{"formula": "GaPtSc", "sg": "Pnma", "xc": "MVS", "density of states N(E) averaged over approximately EF ± 0.4 eV [states/eV per atom]": 0.450}
{"formula": "Pt8GaCu7", "sg": "C2/m", "case": "middle pair", "xc": "GGA-PBEsol", "density of states N(E) averaged over approximately EF ± 0.4 eV [states/eV per atom]": 0.478}
{"formula": "C2TaV", "sg": "P4mm", "case": "neutral Ta-on-vanadium antisite (Ta_V) (site 3 of 3), 48-atom supercell", "xc": "GGA-PBEsol", "density of states N(E) averaged over approximately EF ± 0.4 eV [states/eV per atom]": 0.447}
{"formula": "molybdenum mononitride (MoN)", "sg": "P3m1", "case": "Ge dopant on a Mo site (Ge_Mo), sublattice concentration 1/18", "xc": "HSE", "density of states N(E) averaged over approximately EF ± 0.4 eV [states/eV per atom]": 0.399}
{"formula": "Hf2ZrSeTe5", "sg": "P3m1", "case": "Ta substituting for Hf (next to 6 Te), 1 in 8", "xc": "rVV10", "density of states N(E) averaged over approximately EF ± 0.4 eV [states/eV per atom]": 0.320}
{"formula": "Hf2ZrRh", "sg": "P4/mmm", "case": "neutral Zr interstitial, 32-atom cell", "xc": "vdW-DF-cx", "density of states N(E) averaged over approximately EF ± 0.4 eV [states/eV per atom]": 0.954}
{"formula": "MoNbSe3Te", "sg": "Pmn21", "xc": "MS-PBEl", "density of states N(E) averaged over approximately EF ± 0.4 eV [states/eV per atom]": 0.630}
{"formula": "As3Cs2Mo3", "sg": "P-6m2", "xc": "AM05", "density of states N(E) averaged over approximately EF ± 0.4 eV [states/eV per atom]": 0.569}
{"formula": "Ba2Ge2Mg6Si", "sg": "Amm2", "xc": "SCAN+rVV10", "density of states N(E) averaged over approximately EF ± 0.4 eV [states/eV per atom]": 0.353}
{"formula": "Fe4Ni5Pt3", "sg": "Amm2", "case": "neutral Fe-on-Pt antisite (Fe_Pt) (next to 6 Fe and 6 Ni), 24-atom supercell", "xc": "GGA-PBEsol", "remark": "doubtful: it relaxed to a cell whose proportions differ from the given one's by over 8%", "density of states N(E) averaged over approximately EF ± 0.4 eV [states/eV per atom]": 1.022, "spin polarization P close to the Fermi level [%]": -44.73, "total magnetization of the cell [μ_B]": 33.26, "maximum local spin moment [μ_B]": 2.901}
{"formula": "Mg5NiPt6", "sg": "Immm", "xc": "HSE", "density of states N(E) averaged over approximately EF ± 0.4 eV [states/eV per atom]": 0.304}
{"formula": "C2FeU", "sg": "P4/nmm", "case": "Zr dopant on a U site (Zr_U), sublattice concentration 1/8", "xc": "GGA-PBEsol", "density of states N(E) averaged over approximately EF ± 0.4 eV [states/eV per atom]": 1.125}
{"formula": "Au2Sn3", "sg": "R-3c", "xc": "GGA-PBEsol", "density of states N(E) averaged over approximately EF ± 0.4 eV [states/eV per atom]": 0.438}
{"formula": "NiAs-type aluminum monophosphide", "xc": "AM05", "density of states N(E) averaged over approximately EF ± 0.4 eV [states/eV per atom]": 0.191}
{"formula": "ordered NbWS3.5Se0.5", "sg": "P1", "xc": "HSE06+D3(BJ)", "density of states N(E) averaged over approximately EF ± 0.4 eV [states/eV per atom]": 0.332}
{"formula": "K2NbO6Sn", "sg": "Fm-3m", "case": "Pb dopant on a Sn site (Pb_Sn), sublattice concentration 1/4", "xc": "r²SCAN", "density of states N(E) averaged over approximately EF ± 0.4 eV [states/eV per atom]": 0.516}